Ta2MnCo5B2 (P4/mbm) by r²SCAN -> volume per atom 10.9 Å3/atom
Al2HgO4 (P21/c) by r²SCAN+rVV10 -> formation energy -2.53 eV per atom
Al3Mn20C6 (Fm-3m) by r²SCAN -> shear modulus 78 GPa, modulus of elasticity 192 GPa
Sr3Nb5O15 (P4/mbm) by r²SCAN -> net magnetization 0.00 μB/atom
CuPtNi4 (Amm2) by r²SCAN -> net magnetization 0.51 μB/atom
Al2ZnSiN4 (P21), no spin by r²SCAN -> formation energy -1.29 eV per atom
(100)-oriented AlFe4GeO8 surface (P21) by r²SCAN -> surface energy σ 0.92 J/m²
B2S (P-3m1), (11-20) surface by r²SCAN -> workfunction 4.81 eV
Nb2MnH2 (P-3) by r²SCAN+rVV10 -> net magnetization 0.26 μB/atom
Ta2In2O5 (Pm) by r²SCAN -> volume per atom 17.1 Å3/atom
Sr8Ti5Re3O24 (P4/m) by r²SCAN+U -> crystallographic density Dx 6.42 g/cm3, E_hull (compound itself excluded from the hull) 15 meV/atom
AlAgO2 (P42/mcm) by r²SCAN -> crystallographic density Dx 4.83 g/cm3, E_hull (compound itself excluded from the hull) 290 meV/atom, energy of cohesion 4.93 eV per atom
Tc2MnSr3O9 (C2/c) by r²SCAN+U -> B0 169 GPa
VCrMnO6 (Pc) by r²SCAN+U -> net magnetization 0.00 μB/atom
MnSi2P4 (Cm) by r²SCAN -> formation energy -0.20 eV per atom
TiAg4 (I4/m) by r²SCAN -> volume per atom 17.0 Å3/atom